Co2 La3 Sn4 (C2/m, monoclinic) by r²SCAN → plasma energy 1.89 eV, r.m.s. Fermi speed 2.66 ×10⁵ m/s, bulk resistivity × electron mean free path 39.5 ×10⁻¹⁶ Ω m², ħω_p,min 1.68 eV, ħω_p (max) 2.03 eV, resistivity scaling figure of merit ρλ for the best axis 33.6 ×10⁻¹⁶ Ω m²
Sr2Co3 (P-3m1) by r²SCAN+rVV10 → plasma energy 3.20 eV, r.m.s. Fermi speed 4.01 ×10⁵ m/s, bulk resistivity × electron mean free path 20.8 ×10⁻¹⁶ Ω m², ħω_p,min 1.28 eV, ħω_p (max) 3.81 eV, resistivity scaling figure of merit ρλ for the best axis 14.7 ×10⁻¹⁶ Ω m²
Ge1 La2 Ni9 (Cmmm, orthorhombic) by r²SCAN → plasma energy 2.77 eV, r.m.s. Fermi speed 2.48 ×10⁵ m/s, bulk resistivity × electron mean free path 17.9 ×10⁻¹⁶ Ω m², ħω_p,min 2.57 eV, ħω_p (max) 3.02 eV, resistivity scaling figure of merit ρλ for the best axis 14.9 ×10⁻¹⁶ Ω m²
Ag3 Mg6 Sr2 (P6̄2m, hexagonal) by r²SCAN → plasma energy 5.06 eV, r.m.s. Fermi speed 6.81 ×10⁵ m/s, bulk resistivity × electron mean free path 13.9 ×10⁻¹⁶ Ω m², ħω_p,min 4.67 eV, ħω_p (max) 5.76 eV, resistivity scaling figure of merit ρλ for the best axis 11.1 ×10⁻¹⁶ Ω m²
Rh1 Si1 Y1 (P4/nmm, tetragonal) by r²SCAN → plasma energy 3.26 eV, r.m.s. Fermi speed 4.30 ×10⁵ m/s, bulk resistivity × electron mean free path 21.0 ×10⁻¹⁶ Ω m², ħω_p,min 3.03 eV, ħω_p (max) 3.37 eV, resistivity scaling figure of merit ρλ for the best axis 19.0 ×10⁻¹⁶ Ω m²
In1 La4 Ni1 (P2₁/m, monoclinic) by r²SCAN → plasma energy 2.09 eV, r.m.s. Fermi speed 2.45 ×10⁵ m/s, bulk resistivity × electron mean free path 30.0 ×10⁻¹⁶ Ω m², ħω_p,min 1.84 eV, ħω_p (max) 2.34 eV, resistivity scaling figure of merit ρλ for the best axis 25.6 ×10⁻¹⁶ Ω m²
Pd2 Pt1 Ti1 (Cmcm, orthorhombic) by r²SCAN → plasma energy 2.69 eV, r.m.s. Fermi speed 3.68 ×10⁵ m/s, bulk resistivity × electron mean free path 31.3 ×10⁻¹⁶ Ω m², ħω_p,min 2.38 eV, ħω_p (max) 3.01 eV, resistivity scaling figure of merit ρλ for the best axis 19.5 ×10⁻¹⁶ Ω m²
Ir4 Sn6 Zr1 (I4̄2m, tetragonal) by r²SCAN → plasma energy 2.88 eV, r.m.s. Fermi speed 4.43 ×10⁵ m/s, bulk resistivity × electron mean free path 27.8 ×10⁻¹⁶ Ω m², ħω_p,min 2.34 eV, ħω_p (max) 3.74 eV, resistivity scaling figure of merit ρλ for the best axis 18.4 ×10⁻¹⁶ Ω m²
LaYPd4Ga2 (P-6m2) by r²SCAN → plasma energy 4.73 eV, r.m.s. Fermi speed 5.94 ×10⁵ m/s, bulk resistivity × electron mean free path 13.9 ×10⁻¹⁶ Ω m², ħω_p,min 3.23 eV, ħω_p (max) 5.33 eV, resistivity scaling figure of merit ρλ for the best axis 11.3 ×10⁻¹⁶ Ω m²
Au3 P1 Sr2 (Pmm2, orthorhombic) by r²SCAN → plasma energy 4.16 eV, r.m.s. Fermi speed 7.50 ×10⁵ m/s, bulk resistivity × electron mean free path 22.8 ×10⁻¹⁶ Ω m², ħω_p,min 2.88 eV, ħω_p (max) 5.19 eV, resistivity scaling figure of merit ρλ for the best axis 15.8 ×10⁻¹⁶ Ω m²
Au1 Hg2 Na8 (C2/m, monoclinic) by r²SCAN → plasma energy 4.16 eV, r.m.s. Fermi speed 7.17 ×10⁵ m/s, bulk resistivity × electron mean free path 21.2 ×10⁻¹⁶ Ω m², ħω_p,min 3.93 eV, ħω_p (max) 4.38 eV, resistivity scaling figure of merit ρλ for the best axis 19.1 ×10⁻¹⁶ Ω m²
Ag3 Ga1 (Imm2, orthorhombic) by r²SCAN → plasma energy 7.43 eV, r.m.s. Fermi speed 11.7 ×10⁵ m/s, bulk resistivity × electron mean free path 10.9 ×10⁻¹⁶ Ω m², ħω_p,min 7.20 eV, ħω_p (max) 7.83 eV, resistivity scaling figure of merit ρλ for the best axis 9.41 ×10⁻¹⁶ Ω m²
Ti2RuIr (P4/mmm) by r²SCAN → plasma energy 4.85 eV, r.m.s. Fermi speed 4.38 ×10⁵ m/s, bulk resistivity × electron mean free path 9.58 ×10⁻¹⁶ Ω m², ħω_p,min 4.07 eV, ħω_p (max) 5.20 eV, resistivity scaling figure of merit ρλ for the best axis 8.16 ×10⁻¹⁶ Ω m²
ScHfCu2 (Fm-3m) by r²SCAN → plasma energy 4.56 eV, r.m.s. Fermi speed 4.07 ×10⁵ m/s, bulk resistivity × electron mean free path 10.3 ×10⁻¹⁶ Ω m²
L12 CrPt₃ (Pm3̄m, cubic) by r²SCAN → plasma energy 3.91 eV, r.m.s. Fermi speed 2.60 ×10⁵ m/s, bulk resistivity × electron mean free path 9.76 ×10⁻¹⁶ Ω m²
Cu3 Mn4 S8 (Cm, monoclinic) by r²SCAN → plasma energy 1.54 eV, r.m.s. Fermi speed 2.64 ×10⁵ m/s, bulk resistivity × electron mean free path 57.8 ×10⁻¹⁶ Ω m², ħω_p,min 1.15 eV, ħω_p (max) 1.88 eV, resistivity scaling figure of merit ρλ for the best axis 41.4 ×10⁻¹⁶ Ω m²